At the r2SCAN level, the point defect V<sub>P</sub><sup>0</sup> (site 2 of 4) in In<sub>3</sub>Al<sub>3</sub>P<sub>4</sub>As<sub>2</sub> (P3m1) (supercell of 36 atoms) shows an average nearest-neighbor outward relaxation at the defect site of -0.068 Å and a largest host-atom relaxation distance of 0.778 Å.
At the r2SCAN level, the point defect As<sub>P</sub><sup>0</sup> (site 1 of 2) in In<sub>3</sub>Ga<sub>5</sub>P<sub>2</sub>As<sub>6</sub> (P1) (supercell of 32 atoms) shows an average nearest-neighbor outward relaxation at the defect site of 0.061 Å and a largest host-atom relaxation distance of 0.065 Å.
According to r2SCAN, the point defect V<sub>N</sub><sup>0</sup> (site 5 of 5) in ordered In<sub>0.8</sub>Al<sub>0.2</sub>N (Cm) (supercell of 30 atoms) (remark: doubtful: the result may have an error that comes from the set-up or the analysis) has an average nearest-neighbor outward relaxation at the defect site of 0.258 Å.
According to r2SCAN, the point defect V<sub>Se</sub><sup>0</sup> (site 3 of 3) in LaY<sub>4</sub>Se<sub>5</sub> (R-3m) (supercell of 30 atoms) has an average nearest-neighbor outward relaxation at the defect site of -0.035 Å and a largest host-atom relaxation distance of 0.059 Å.